{"formula": "Magnéli phase V9O17", "xc": "r2SCAN+U", "second-order elastic constant C44 [GPa]": 88.9, "second-order elastic constant C55 [GPa]": 112, "second-order elastic constant C66 [GPa]": 120, "second-order elastic constant C14 [GPa]": -17.1, "second-order elastic constant C15 [GPa]": 24.1, "second-order elastic constant C16 [GPa]": 19.9}
{"formula": "BaSb2P", "sg": "C2/m", "xc": "r2SCAN+rVV10", "second-order elastic constant C11 [GPa]": 56.8, "second-order elastic constant C12 [GPa]": 24.9, "second-order elastic constant C13 [GPa]": 23.2, "second-order elastic constant C22 [GPa]": 65.4, "second-order elastic constant C23 [GPa]": 24.3, "second-order elastic constant C33 [GPa]": 64.4}
{"formula": "EuAl2", "sg": "Fd-3m", "xc": "r²SCAN", "second-order elastic constant C11 [GPa]": 127, "second-order elastic constant C12 [GPa]": 27.5, "second-order elastic constant C44 [GPa]": 47.2}
{"formula": "In3Ni2La2", "sg": "C2/m, No. 12", "xc": "r²SCAN", "second-order elastic constant C46 [GPa]": -6.6}